| Compound | Space group | Theory | Result |
|---|---|---|---|
| CuGaRhO4 | P4122 | r2SCAN+U | field gradient Vzz (Cu) -19.2 ×10²¹ V/m²; field gradient's asymmetry (Cu) 0.01; quadrupole coupling size (Cu) 102 MHz; highest NQR line (Cu) 51.0 MHz; field gradient Vzz (Ga) 2.06 ×10²¹ V/m²; field gradient's asymmetry (Ga) 0.99 |
| Ca3SbN | P63/mmc | HSE06 | calculated least direct gap 1.51 eV; calculated band gap with spin-orbit coupling 1.20 eV; calculated least direct gap with spin-orbit coupling 1.45 eV |
| SnBiAs | C2/m | r2SCAN+rVV10 | reflectance (450 nm) 58 %; reflectance (550 nm) 54 %; reflectance (633 nm) 52 %; reflectance (650 nm) 52 % |
| Ag4In3 | I4/mmm | r2SCAN | mean Bader charge (Ag) -0.19 e; mean Bader charge (In) 0.26 e |